First-principles data

fluorinated (-111) face of monoclinic-phase HfO2 carrying 18.3 fluorine atoms per square nanometer, surface Hf atom (bonded to 4 F and 4 O; 2.3 Å below the adsorbate-free surface's top heavy atom) beside intact adsorbed iPrOH, coverage 0.76 per nm² by r2SCAN ΔSCF on r2SCAN+rVV10 geometries (remark: its lab check passed, but had no case like this; the surface is metastable, as it has a lower form; a bond of the surface opens; less sure for a transition metal in a compound) => Hf 4f7/2 chemical shift referenced to the substrate's own Hf 4f7/2 line 1.04 eV, initial-state contribution to the substrate-referenced hafnium 4f7/2 binding-energy shift 0.74 eV, core-hole screening contribution to the Hf 4f7/2 BE shift relative to the substrate signal 0.30 eV